Crystal & Case & Method & Remark & Result \\
\hline
amorphous HfO₂ with 6.7 OH/nm² & tetrakis(dimethylamido)hafnium adsorbed on a full inhibitor layer of methanethiol (bound by MeSH + OH* → CH3S* + H2O; 3.3 per nm²), less one molecule per cell,, 1.19 nm² cell & ωB97M-V//r2SCAN+rVV10 & not checked against measurements; one patch of a glass that a learned potential made & molecular adsorption energy (negative if bound) -1.33 eV \\
polar orthorhombic (Pca21) Hf0.5Zr0.5O2 with Ni on 6.25% of the cation sites and compensating vacancies on 3.12% of the O sites & stress-free, one quasi-random Hf15Zr15Ni2O62 cell, uniform polarization reversal with the polar and spacer layers swapping roles & HSE06 on r2SCAN+rVV10 geometries & - & computed band gap E_g (at the transition state) 4.41 eV \\